Calculated properties

TaNb3VN5 (Cm), -3.6% biaxial strain in the (001) plane by DFT-PBEsol -> density of states within about 0.2 eV of the Fermi energy 0.138 states/eV per atom, strain energy per atom 66.42 meV/atom, average in-plane stress (tensile positive) -30.35 GPa
B2 RhIn by DFT-r2SCAN -> density of states within about 0.2 eV of the Fermi energy 0.542 states/eV per atom, Fermi-surface average of vF 4.192 10⁵ m/s
YN (yttrium mononitride) (Fm-3m), on the lattice of LuN by PBEsol+SOC -> density of states within about 0.2 eV of the Fermi energy 0.029 states/eV per atom
InBP2 (R3m), +3% biaxial strain in the (10-10) plane, other dimensions held by DFT-PBE -> density of states within about 0.2 eV of the Fermi energy 0.051 states/eV per atom, strain energy per atom 20.89 meV/atom, average in-plane stress (tensile positive) 5.697 GPa
HfPd2Te4Se2 (P3m1), -0.8% biaxial strain in the (0001) plane by vdW-DF-cx -> density of states within about 0.2 eV of the Fermi energy 0.493 states/eV per atom
Nb2CN (P-3m1), +2% biaxial strain in the (0001) plane by DFT-PBE -> density of states within about 0.2 eV of the Fermi energy 0.482 states/eV per atom, strain energy per atom 16.16 meV/atom, average in-plane stress (tensile positive) 11.74 GPa
AuBiO2 (P4mm) by DFT-r2SCAN (remark: doubtful) -> density of states within about 0.2 eV of the Fermi energy 0.116 states/eV per atom
YBaCuFeO5 (P4mm), +3% uniaxial strain along [001], other dimensions held by DFT (LDA) (remark: doubtful) -> density of states within about 0.2 eV of the Fermi energy 0.357 states/eV per atom
HfMo2Se5Te, sheet by rev-vdW-DF2 -> density of states within about 0.2 eV of the Fermi energy 0.252 states/eV per atom
LiCuH2 (P4/mmm) by PBEsol+D3(BJ) -> density of states within about 0.2 eV of the Fermi energy 0.066 states/eV per atom
CuZr (Cm), -1% biaxial strain in the (100) plane by DFT-PBE -> density of states within about 0.2 eV of the Fermi energy 1.037 states/eV per atom
Au3In2 (P-3m1), +1% biaxial strain in the (0001) plane by DFT-PBE -> density of states within about 0.2 eV of the Fermi energy 0.295 states/eV per atom, strain energy per atom 1.913 meV/atom, average in-plane stress (tensile positive) 1.396 GPa
TiVSi4 (Amm2) by DFT-PBE -> density of states within about 0.2 eV of the Fermi energy 0.504 states/eV per atom
Pb2ZnReO6 (Fm-3m), on the lattice of Ba2ZnReO6 by DFT-PBE -> density of states within about 0.2 eV of the Fermi energy 0.405 states/eV per atom, spin polarization ratio near the Fermi energy 44.28 %, largest local spin magnetic moment μ_spin 0.500 Bohr magnetons
PdFe3 (Cmmm) by PW91 -> density of states within about 0.2 eV of the Fermi energy 1.017 states/eV per atom, Fermi-surface average of vF 2.475 10⁵ m/s, spin polarization ratio near the Fermi energy -66.52 %, largest local spin magnetic moment μ_spin 2.702 Bohr magnetons
Zr5C2N3 (C2/m), +5.4% shear strain between [010] and [100] by DFT-r2SCAN -> density of states within about 0.2 eV of the Fermi energy 0.235 states/eV per atom, strain energy per atom 22.39 meV/atom, tangential stress 10.64 GPa
RuCo (P3m1) by DFT-PBEsol -> density of states within about 0.2 eV of the Fermi energy 1.119 states/eV per atom, spin polarization ratio near the Fermi energy -7.76 %, largest local spin magnetic moment μ_spin 1.600 Bohr magnetons
Pb3C2Ge (P3m1), +3% uniaxial strain along [0001] by DFT-PBEsol -> density of states within about 0.2 eV of the Fermi energy 0.282 states/eV per atom, strain energy per atom 3.885 meV/atom, σ_uniaxial (tensile > 0) 1.744 GPa
TaW2MoP4 (Pmm2), +1% uniaxial strain along [100] by DFT (LDA) -> density of states within about 0.2 eV of the Fermi energy 0.404 states/eV per atom
NiAs-type nickel monotelluride (P6_3/mmc), -1.5% biaxial strain in the (0001) plane by LAK -> density of states within about 0.2 eV of the Fermi energy 0.645 states/eV per atom, Fermi-surface average of vF 4.671 10⁵ m/s, strain energy per atom 5.337 meV/atom, average in-plane stress (tensile positive) -2.849 GPa
AuBiMo2O6 (Pmm2) by SCAN -> density of states within about 0.2 eV of the Fermi energy 0.404 states/eV per atom
ZrTi4N5 (I4/m), +1% biaxial strain in the (001) plane by DFT-r2SCAN -> density of states within about 0.2 eV of the Fermi energy 0.430 states/eV per atom, strain energy per atom 3.786 meV/atom, average in-plane stress (tensile positive) 6.069 GPa
ZnGeN2 (P-6m2), at 0.5 GPa by PW91 -> density of states within about 0.2 eV of the Fermi energy 0.391 states/eV per atom
B2 TaMo, +1.5% biaxial strain in the (111) plane, other dimensions held by vdW-DF-cx -> density of states within about 0.2 eV of the Fermi energy 0.619 states/eV per atom, Fermi-surface average of vF 7.656 10⁵ m/s, strain energy per atom 13.18 meV/atom, average in-plane stress (tensile positive) 7.829 GPa
Ti3CN2 (P-3m1), +4.5% shear strain between [0001] and [11-20] by DFT-PBE -> density of states within about 0.2 eV of the Fermi energy 0.387 states/eV per atom, strain energy per atom 12.38 meV/atom, tangential stress 9.001 GPa
OsFe5Pt2 (Cmmm) by DFT-PBEsol -> density of states within about 0.2 eV of the Fermi energy 1.220 states/eV per atom, spin polarization ratio near the Fermi energy -1.10 %, largest local spin magnetic moment μ_spin 2.635 Bohr magnetons
InAlNSb (P3m1) by PBE+D3(BJ) -> density of states within about 0.2 eV of the Fermi energy 0.221 states/eV per atom
RuCoAl2 (P4/mmm) by DFT (LDA) -> density of states within about 0.2 eV of the Fermi energy 0.556 states/eV per atom, Fermi-surface average of vF 4.011 10⁵ m/s
KFe2As2 (I4/mmm) by DFT-PBE -> density of states within about 0.2 eV of the Fermi energy 0.808 states/eV per atom, spin polarization ratio near the Fermi energy -61.72 %, largest local spin magnetic moment μ_spin 0.991 Bohr magnetons
FeCr2S2Se2 (C2/m), -0.8% biaxial strain in the (001) plane by DFT-PBE -> density of states within about 0.2 eV of the Fermi energy 0.559 states/eV per atom, spin polarization ratio near the Fermi energy 79.56 %, largest local spin magnetic moment μ_spin 2.958 Bohr magnetons, strain energy per atom 1.166 meV/atom, average in-plane stress (tensile positive) -0.991 GPa
InS (indium(II) sulfide) (P6_3/mmc), at 1.5 GPa by r²SCAN+rVV10 -> density of states within about 0.2 eV of the Fermi energy 0.454 states/eV per atom, Fermi-surface average of vF 5.890 10⁵ m/s
TaPtTe4 (P2/m) by DFT (LDA) -> density of states within about 0.2 eV of the Fermi energy 0.614 states/eV per atom